Within HSE06, H at an interstitial site in amorphous In-Ge oxide (In:Ge = 5:1 at. ratio) (site-averaged value) (remark: a learned potential made the glass; not checked against measurements; some of its traps are shallow in r2SCAN, and may ionise in a larger cell) is found to have a relative energy of OH beside two trapped electrons with respect to the hydride (q = -1) of -0.70 eV.